Computed values

The (401) face of scandium zirconium carbide Sc5ZrC4 [No. 12] was studied in DFT (r2SCAN), where its surface formation energy equals 1.5 J/m². Na3YSi2O7 [No. 173] was studied in DFT (r2SCAN), where its bulk modulus equals 76 GPa.